Simulation summary

compound, case, theory, remark, result
reduced-density amorphous InGaZnO₄ (ρ = 5.53 g cm⁻³), "O atom (bonded to 3 Ga; 2.83 Å from the defect) at interstitial H (charge +1; as a hydroxyl; nearest metals Ga at 2.4 Å, In at 2.7 Å, Ga at 2.8 Å, Zn at 2.9 Å and In at 3.5 Å)", LAK on r²SCAN geometries, such values missed their lab check; a learned potential made the glass, quadrupole coupling C_Q of ¹⁷O -3.95 MHz
α-quartz SiO2(0001) with 9.7 geminal silanols per nm², "Si atom (in C3H9Si; bonded to 3 C, and to O of the surface) of the adsorbed product of the step O-H* + SiMe3(NMe2) → O-SiMe3* + HNMe2, coverage 0.70 per nm²", PBEsol ΔSCF on r²SCAN+rVV10 geometries, not checked against measurements; the product may have lower forms, core-level Si 2p3/2 binding-energy shift (relative to Si bonded to N and 3 C in gaseous SiMe3(NMe2)) 0.64 eV
"m-HfO₂ (001) slab in vacuum (P21/c, 12 cation layers)", without adsorbed species, one-shot HSE06 on r²SCAN+rVV10 orbitals and geometries, not checked against measurements; the k-mesh can miss a band edge, ionisation energy (mean of both faces) 8.16 eV; electron affinity (mean of both faces) 2.77 eV; calculated band gap (counting any surface states) 5.39 eV